First-principles data

Crystal & Symmetry & System & Functional & Result \\
\hline
calcium actinium gallium oxide CaAcGaO₄ & I4mm & - & HISS+SOC & calculated band-gap energy 5.45 eV \\
CuAgGeS₂Te & Cm & under biaxial strain of +3% in the (010) plane, other dimensions fixed & HSE06 hybrid DFT & calculated band-gap energy 1.06 eV \\
SrPt₂Cu₃ intermetallic & P6/mmm & in the unit cell of SrPt₂Au₃ & r2SCAN meta-GGA & wavenumber of the lowest-lying optical phonon at the Brillouin zone centre (negative if imaginary) 31.36 cm-1 \\
zinc copper germanide Zn₂Cu₃Ge & R-3m & in the unit cell of Mg₂Cu₃Ge & DFT (PBEsol) & ρ_0λ along c 10.84 10⁻¹⁶ Ω m² \\